DFT results

DD-PBE0 on HSE06 geometries run on monoclinic ZrO2, defect pair of La incorporated on the Zr sublattice and an O-site vacancy, charge +2, spin 1/2, on the O site with 3 Zr at a mean 2.09 Å, about C1 symmetry, nucleus: Zr with 7 O at 2.04 to 2.25 Å, 2.21 Å from the atom with the most spin (remark: the isotropic part lacks core polarization) finished: axial ⁹¹Zr hyperfine coupling b (A∥ = a + 2b) = 0.52 MHz
r²SCAN on HSE06 geometries run on hafnium zirconium oxide (HfZrO4) (space group Pc, No. 7), defect pair of La incorporated on the Hf sublattice and N incorporated on the O sublattice, polar orthorhombic phase, Hf and Zr in alternate (001) planes, charge +1, spin 1/2, on the O site with 2 Hf and 2 Zr at a mean 2.19 Å, about C1 symmetry, nucleus: Zr with 7 O at 2.00 to 2.38 Å and 1 N at 2.15 Å, 2.15 Å from the atom with the most spin (remark: this charge is never the stable one; the isotropic part lacks core polarization; in a test radical the isotropic part was over 25% off the all-electron value) finished: axial ⁹¹Zr hyperfine coupling b (A∥ = a + 2b) = -0.47 MHz